Simulation summary

According to r²SCAN, an O atom (bonded to 1 In, 1 Ga and 1 Zn at 1.86 to 2.07 Å) in amorphous indium gallium zinc oxide with an atomic ratio of In:Ga:Zn = 10:1:1 (melt-quench model no. 4, without defects) (remark: such values missed their lab check; a learned potential made the glass) has a ¹⁷O C_Q of 5.56 MHz and a quadrupolar asymmetry of 0.29.
At the transition-state theory on rev-vdW-DF2//r2SCAN+rVV10 level, the reaction Mo(NtBu)2(NMe2)2 → Mo(NtBu)(NMe2)2* + NtBu* (Mo(NtBu)2(NMe2)2 = bis(tert-butylimido)bis(dimethylamido)molybdenum) at a full inhibitor layer of butylphosphonic acid (bound by BuPO3H2 → PC4H10O3* + ½ H2; 5.9 per nm²) on bare Mo(110) (1.54 nm² cell, gas at 10 Pa) (remark: not checked against measurements; a structure isn't fully relaxed; a surface atom is drawn up, over an unknown barrier; from a constrained structure, not a true saddle; its electronic state is in doubt; with estimated vibrations) shows a log10 of the surface reaction rate constant relative to the adsorbed state, k in s⁻¹, T = 250 °C of -64.2.
According to HSE06 on r2SCAN geometries, an O atom (bonded to 1 In, 1 Ga and 1 Zn; 3.92 Å from the defect) at interstitial H (charge -1; as a hydroxyl; nearest metals Ga at 2.4 Å, Zn at 2.5 Å, Ga at 2.7 Å, In at 2.9 Å and Zn at 3.0 Å) in a-InGaZnO<sub>4</sub> at a low density of 5.53 g/cm³ (remark: such values missed their lab check; a learned potential made the glass; metals trap two of the electrons, and in HSE06 such forms are almost never as stable as charge +1; includes a lasting rearrangement of the glass) has a ¹⁷O C_Q of 5.31 MHz.
At the harmonic transition-state theory on rev-vdW-DF2 level, the reaction Ru(C2H5)Cp(CO)2* + H* → RuCp(CO)2* + C2H6* on Ru(0001) precovered with 7.5 H per nm² (1.59 nm² of surface per periodic cell) (remark: this method missed its lab check on clean surfaces' barriers; the path may rise further; only an estimate, as no saddle converged; may be too fast, as any rise to the separated fragments isn't counted) shows a log10(k<sub>f</sub>/s⁻¹) at 200 °C, per site at unit coverages of 1.5, a log10(k<sub>f</sub>/s⁻¹) at 300 °C, per site at unit coverages of 3.6 and a log10(k<sub>f</sub>/s⁻¹) at 400 °C, per site at unit coverages of 5.1.
According to binary-encounter-Bethe (BEB) theory on Hartree-Fock orbitals with an ωB97M-V threshold, gaseous Ge(SiH3)4 (name: tetrakis(silyl)germane) (remark: not checked against measurements) has a Maxwellian EII rate coefficient at kT_e = 2 eV of 8.5e-16 m³/s, a Maxwellian EII rate coefficient at kT_e = 3 eV of 6.3e-15 m³/s, a Maxwellian EII rate coefficient at kT_e = 5 eV of 3.8e-14 m³/s and a Maxwellian EII rate coefficient at kT_e = 10 eV of 1.8e-13 m³/s.
According to transition-state theory on optB88-vdW//r2SCAN+rVV10, the reaction N-H* + B2H6 → N-B2H5* + H2 on amorphous Si<sub>3</sub>N<sub>4</sub> with surface densities of 4.3 NH<sub>2</sub> and 4.3 NH per nm² (cell footprint 1.16 nm², gas pressure set to 10 Pa) (remark: r2SCAN+rVV10 missed its lab check on sticking probabilities; a higher saddle may lie on the way; its edge-sharing tetrahedra may be unusually reactive; one patch of a glass that a learned potential made; other bonds change too; the saddle may be that of another motion; the slab has a lower form; with estimated vibrations) has a log10 of the surface reaction rate constant relative to the adsorbed state, k in s⁻¹, T = 250 °C of -6.1.
At the r²SCAN level, layered hexagonal Ga<sub>0.75</sub>Sc<sub>0.25</sub>N doped with 2.08 cat% B, held flat (relaxed lattice parameters and positions (zero stress), one Ga<sub>35</sub>Sc<sub>12</sub>BN<sub>48</sub> SQS, no configurational averaging) (remark: not checked against measurements) shows an energy referenced to the wurtzite polymorph of 270.0 meV per formula unit.
At the GGA-PBEsol level, S migration by the vacancy mechanism in beta-Ga2O3 (C2/m) (path: the lowest for long-range travel along one line, on O's site, paired with a vacancy of O, charge +2) (remark: not checked against measurements) shows a ΔP<sub>min</sub>, lowest principal value of the transition-state elastic dipole tensor less the orientational average of the ground-state one (P > 0 for expansion) of -16.5 eV, an intermediate principal value of the saddle-point elastic dipole tensor relative to the orientation-averaged ground state (positive = expansive) of 0.5 eV and a highest principal value of the activation elastic dipole tensor (saddle point minus orientation-averaged ground state, positive for expansion) of 3.4 eV.
At the GGA-PBEsol level, titanium-doped ZrO<sub>2</sub>, monoclinic P21/c polymorph, 12.5% cation-site doping (Zr<sub>28</sub>Ti<sub>4</sub>O<sub>64</sub> SQS supercell, one configuration, matched to the polar phase's (001) plane at -2% biaxial strain, own lowest-energy orientation) (remark: not checked against measurements) shows a smallest pseudocubic lattice constant of 4.907 angstrom, a middle pseudocubic lattice parameter of 5.136 angstrom and a longest pseudocubic lattice parameter of 5.328 angstrom.
At the r2SCAN+rVV10 with HSE06 band edges level, a Mg substitutional on As in monoclinic arsenic triselenide (3-fold Se-coordinated 4e site, d<sub>avg</sub> = 2.42 Å, growth conditions minimizing the formation energy, μ_Mg = -2.88 eV and μ_As = -0.24 eV with the elemental references set to zero) (remark: not checked against measurements) shows a formation energy in the +3 charge state with the Fermi level at the valence band maximum of 0.76 eV, a formation energy in the +2 charge state with the Fermi level at the valence band maximum of 0.99 eV, a formation energy in the +1 charge state with the Fermi level at the valence band maximum of 0.99 eV, a formation energy in the -1 charge state with the Fermi level at the valence band maximum of 2.08 eV and an E<sub>form</sub> (E<sub>F</sub> at midgap) of 1.08 eV.
At the RPBE//r2SCAN+rVV10 level, the ligand transfer F* + BCl3 → Cl* + BFCl2, which hands Cl to a top Al atom (originally bonded to 3 O and 3 F) on fluorinated α-Al<sub>2</sub>O<sub>3</sub>(0001) with 15.3×10¹⁴ F/cm² (simulation cell with a 1.37 nm² cross-section parallel to the surface) (remark: not checked against measurements) shows an adsorption energy before reaction (negative if bound) of 0.18 eV and a reaction energy with the surface in its lowest-energy configuration found, separated reactants to separated products of 0.76 eV.
According to HSE06 (partly with r2SCAN force constants) + T-matrix and Boltzmann transport, W on Al's site in wurtzite AlN (P63mc) (charge +3, no free-carrier scattering, 1e20 defects/cm³, averaged over directions) (remark: the same calculation in r2SCAN missed its lab check on dopants that give free carriers; the defect's scattering is probably a little low) has a phonon thermal conductivity k<sub>ph</sub> at 300 K for a Casimir length of 20 nm of 23.9 W/mK, a phonon thermal conductivity k<sub>ph</sub> at 300 K for a Casimir length of 100 nm of 41.5 W/mK and a phonon thermal conductivity k<sub>ph</sub> at 300 K for a Casimir length of 1000 nm of 57.0 W/mK.